Simulation summary

According to MGGAC, the (110) surface of Y2NiIn (space group P4/mmm) (4.8 Å film) has a DOS within ~0.2 eV of E<sub>F</sub> of 0.730 states/eV per atom.
According to DFT-LDA, the (001) surface of Ti4VN4 (space group I4/m) (8.4 Å film) has a DOS within ~0.2 eV of E<sub>F</sub> of 0.518 states/eV per atom.
According to DFT (r2SCAN), a (1 1 0)-oriented surface of orthorhombic FeIrCo<sub>4</sub> (space group No. 47) (6.2 Å thick film) (remark: not the ground state) has a DOS within ~0.2 eV of E<sub>F</sub> of 0.848 states/eV per atom, a DOS spin polarization near E<sub>F</sub> of -63.16 % and a max. atomic spin moment m<sub>s</sub> of 3.003 μB.
According to r2SCAN+D3(BJ), the (010) surface plane of monoclinic Ca2RhGeSn (space group No. 12) (4.4 Å slab) has a DOS within ~0.2 eV of E<sub>F</sub> of 0.750 states/eV per atom.
According to SOGGA, a (1 0 0)-oriented surface of tetragonal LaAu<sub>2</sub>In<sub>2</sub> (space group No. 139) (4.4 Å thick film) has a DOS within ~0.2 eV of E<sub>F</sub> of 1.162 states/eV per atom.
At the DFT (PBEsol) level, the (010) surface of CuNi3Sn2Sb (space group Cm) (8.0 Å film) shows a DOS within ~0.2 eV of E<sub>F</sub> of 0.669 states/eV per atom.
According to DFT-LDA, SrCaAg (space group I4mm) has a DOS within ~0.2 eV of E<sub>F</sub> of 0.793 states/eV per atom and an average Fermi velocity of 4.403 10⁵ m/s.
At the r2SCAN+SOC level, Ca2C2At (space group C2/c) shows a DOS within ~0.2 eV of E<sub>F</sub> of 0.498 states/eV per atom.
According to DFT (PBEsol), the (10-11) surface of Ta2NbIn2Se6 (space group R32) (5.1 Å film) has a DOS within ~0.2 eV of E<sub>F</sub> of 0.366 states/eV per atom.
According to DFT (r2SCAN), rhombohedral Sc<sub>2</sub>Zr<sub>3</sub>Zn<sub>2</sub> (space group No. 160) (remark: doubtful: the average over energy may be far from the value at the Fermi level itself, and can even change the other way) has a DOS within ~0.2 eV of E<sub>F</sub> of 0.510 states/eV per atom.
According to DFT (PBEsol), the (100) surface of YPt3P (space group I4mm) (5.9 Å film) has a DOS within ~0.2 eV of E<sub>F</sub> of 0.684 states/eV per atom.
According to DFT (PBEsol), the (110) surface of VRu3Si2 (space group P4/mmm) (8.2 Å film) has a DOS within ~0.2 eV of E<sub>F</sub> of 0.616 states/eV per atom and a DOS spin polarization near E<sub>F</sub> of 2.60 %.